Computed values

Q: What does PBE+D3 give for Cl4H2Mg3(100) in I4/mmm (14.6 Å thick film) (remark: doubtful: it includes the strain energy of another functional's geometry)?
A: The surface energy is 0.3 J/m².

Task: estimate the GGA-PBEsol result for AgNaO4Sc2(010) in C2/m (4.8 Å thick film).
Answer: electron affinity 2.3 eV

Q: What does r²SCAN give for a neutral O vacancy (site 4 of 4) in SiGe3O8 in C2 (24-atom cell)?
A: The mean outward shift of the defect site's first shell of neighbours is -0.291 Å and the largest shift of a host atom is 0.509 Å.

Q: What does GGA-PBE give for a neutral In-on-Y antisite defect (site 1 of 2) in Al2GaInN6Y2 in P1 (supercell size: 36 atoms)?
A: The mean outward shift of the defect site's first shell of neighbours is -0.057 Å and the largest shift of a host atom is 0.117 Å.